DFT results

TiPt5P [No. 123]
functional: GGA-PBEsol
density of states within about 0.2 eV of the Fermi level: 0.595 states/eV per atom
shear modulus (Hill average): 74.77 GPa
Young's modulus (Hill average): 203.9 GPa
elastic constant C11: 330.4 GPa
elastic constant C12: 234.6 GPa
elastic constant C13: 188.3 GPa

CaZn4 [No. 139], constrained to the CaAl4 lattice
functional: GGA-PBEsol
density of states within about 0.2 eV of the Fermi level: 0.532 states/eV per atom
Drude plasma energy (mean over directions): 6.800 eV
Drude plasma energy (in the basal plane): 6.979 eV
Drude plasma energy (along c): 6.429 eV
resistivity times mean free path, ρλ (mean over directions): 9.387 10⁻¹⁶ Ω m²
resistivity times mean free path, ρλ (in the basal plane): 8.619 10⁻¹⁶ Ω m²